First-principles data

Q: What does rev-vdW-DF2//r2SCAN+rVV10 give for tetrakis(dimethylamido)hafnium adsorbed on a full inhibitor layer of CF3C2H4SH (bound by CF3C2H4SH + OH* → C3H4SF3* + H2O; 3.3 per nm²), less one molecule per cell, on amorphous HfO$_{2}$ with 6.7×10¹⁴ OH/cm² (surface cell area 1.19 nm²) (remark: not checked against measurements; one patch of a glass that a learned potential made)?
A: The molecular adsorption energy (negative if bound) is -0.59 eV.

Task: estimate the HSE06-D3(BJ)//r2SCAN+rVV10 result for MoCl5 adsorbed on β-Si$_{3}$N$_{4}$(0001) slab with coverages of 6.0 nm⁻² for Si-H and 6.0 nm⁻² for NH (surface cell area 1.50 nm²) (remark: not checked against measurements; includes a rearrangement of the surface; the adsorbed molecule has a nearly broken bond).
Answer: molecular adsorption energy (negative if bound) -1.83 eV

Q: What does rev-vdW-DF2//r2SCAN+rVV10 give for HfCl4 adsorbed on a full inhibitor layer of (dimethylamino)dimethyl(octyl)silane (bound by SiMe2(nOct)(NMe2) + H* → SiC10H23* + C2H7N; 2.8 per nm²) on amorphous SiO$_{2}$ with 4.1×10¹⁴ OH/cm² (surface cell area 1.45 nm²) (remark: not checked against measurements; one patch of a glass that a learned potential made; the slab has a lower form)?
A: The molecular adsorption energy (negative if bound) is -0.57 eV.

Task: estimate the HSE06-D3(BJ)//r2SCAN+rVV10 result for tricarbonyl(2,3-dimethylbutadiene)ruthenium adsorbed on H–Si(110) (every top-layer Si singly H-terminated) (surface cell area 1.25 nm²) (remark: not checked against measurements).
Answer: molecular adsorption energy (negative if bound) -0.54 eV

Q: What does r2SCAN+rVV10 give for trichloro(cyclopentadienyl)hafnium adsorbed on a full inhibitor layer of acetic acid (bound by AcOH → C2H3O2* + ½ H2; 6.7 per nm²), less one molecule per cell, on bare Cu(111) surface (surface cell area 1.48 nm²) (remark: not checked against measurements; the adsorbed precursor has a lower state, perhaps behind a barrier)?
A: The molecular adsorption energy (negative if bound) is -0.50 eV.

Task: estimate the optB88-vdW//r2SCAN+rVV10 result for H2 adsorbed on a full inhibitor layer of trichloro(propyl)silane (bound by Si(nPr)Cl3 → SiC3H7Cl2* + Cl*; 1.7 per nm²) on bare TiN(100) (1.78 nm² cell) (remark: r2SCAN+rVV10 missed its lab check on layers' densities and losses).
Answer: molecular adsorption energy (negative if bound) -0.28 eV

Task: estimate the optB88-vdW//r2SCAN+rVV10 result for HfCl4 adsorbed on a full inhibitor layer of p-toluidine (bound by toluidine → C7H8N* + ½ H2; 1.9 per nm²) on bare Ru(0001) (1.57 nm² cell) (remark: not checked against measurements).
Answer: molecular adsorption energy (negative if bound) -1.07 eV

Q: What does optB88-vdW//r2SCAN+rVV10 give for H2 adsorbed on amorphous MoO3 with 4.1 OH per nm² (a model of molybdenum's native oxide), carrying the product of O-H* + Ru(acac)3 → O-Ru(acac)2* + Hacac (surface cell area 1.46 nm²) (remark: not checked against measurements; one patch of a glass that a learned potential made; the precursor's own reaction is doubtful)?
A: The molecular adsorption energy (negative if bound) is -0.11 eV.